Calculated properties

## Na2ThAu2Se4 [C2/m, monoclinic]
r2SCAN+SOC results
remark: doubtful: the gap is so narrow that the bands may be inverted
mean electron mass: 0.16 electron masses

## Ba3Ti2O7 [I4/mmm]
r2SCAN results
mean electron mass: 0.69 electron masses

## Be4IrIn [F-43m, cubic]
r2SCAN results
remark: doubtful: the gap is so narrow that the bands may be inverted
mean electron mass: 2.46 electron masses

## Ga2Sb2Te5Se [Cm, monoclinic]
r2SCAN+D4+SOC results
remark: doubtful
mean electron mass: 0.40 electron masses

## CsKGaCl5 [Imm2, orthorhombic]
BLYP results
mean electron mass: 0.77 electron masses

## Rb2AgRhH6 [P-3m1, trigonal]
r2SCAN+D3(BJ)-ATM results
mean electron mass: 0.77 electron masses

## K3SbSe3 [R3m, rhombohedral]
r2SCAN results
remark: doubtful
mean electron mass: 0.69 electron masses

## Ba2SnPb3O6 [P1]
BEEF-vdW results
mean electron mass: 0.89 electron masses

## Cs2Pd2PtSe4 [Fmmm]
r2SCAN results
mean electron mass: 1.14 electron masses

## CaTi2O5 [C2, monoclinic]
PBEsol results
mean electron mass: 1.24 electron masses

## Sr2ZnO2I2 [C2/m]
r2SCAN+D3(BJ)-ATM results
mean electron mass: 0.35 electron masses

## Rb2NaAlF6 [Fm-3m, cubic], on the lattice of K2NaAlF6
PBEsol results
mean electron mass: 0.48 electron masses

## AgHBrI [Pm, monoclinic]
PBEsol results
mean electron mass: 0.37 electron masses

## Cs2I5Cl [R-3m]
HSE06 results
mean electron mass: 1.92 electron masses

## SnSi2P3 [P1, triclinic]
r2SCAN+rVV10 results
remark: doubtful
mean electron mass: 0.29 electron masses

## Ag2CdHfSe2Te2 [Fmm2, orthorhombic]
PBEsol results
remark: doubtful
mean electron mass: 0.65 electron masses

## Pb2GaNbO6 [P4/mmm]
r2SCAN results
remark: doubtful
mean electron mass: 0.45 electron masses

## BaSr2Sb2 [P-3m1, trigonal]
PBEsol results
mean electron mass: 0.39 electron masses

## ScInCO [R-3m]
HSE06 results
mean electron mass: 0.33 electron masses

## Na2TlPO4 [I-42m]
r2SCAN results
mean electron mass: 0.67 electron masses

## SrPdO3 [P6_3mc, hexagonal]
r2SCAN results
mean electron mass: 1.74 electron masses

## Cs2Li2Cd2TeSe3 [C2, monoclinic]
PBEsol results
mean electron mass: 0.18 electron masses

## La2OSe2 [Ibam, orthorhombic]
r2SCAN results
mean electron mass: 0.44 electron masses

## SrCdS2O8 [P-3m1, trigonal]
r2SCAN results
mean electron mass: 0.60 electron masses

## KSr2SbO [P4/mmm, tetragonal]
r2SCAN results
mean electron mass: 0.19 electron masses

## La2SeF2Cl2 [R-3m]
r2SCAN+D3(BJ) results
mean electron mass: 0.94 electron masses

## HgZn3S2Se2 [Amm2, orthorhombic]
PBEsol results
mean electron mass: 0.08 electron masses

## AlSiTe [R-3m, rhombohedral]
HLE17 results
mean electron mass: 0.19 electron masses

## Cu2ZnCl4 [I-42m]
PBEsol+D3 results
mean electron mass: 0.31 electron masses

## Sr2YBiO6 [C2/m]
AM05 results
mean electron mass: 0.51 electron masses

## BaBeGeO4 [Cm]
r2SCAN results
mean electron mass: 0.47 electron masses

## NaCd2InBr6 [R3, rhombohedral]
r2SCAN+rVV10 results
mean electron mass: 0.50 electron masses